First-principles data

[r2SCAN meta-GGA] HfO₂/GaN(0001) interface with a nearby oxygen vacancy, HfO₂/GaN interface #1 (Ga-polar, (0001)), 3.0 Å on the amorphous HfO₂ side, bonded to 3 Hf (remark: one site in one model; one charge is only metastable; the glass itself may hold the carrier; the defect moves or rebonds away from this site; a lower structure may be missing; the same calculation in HSE06 missed its lab check): +2/0 trap level above the GaN valence band edge = 3.32 eV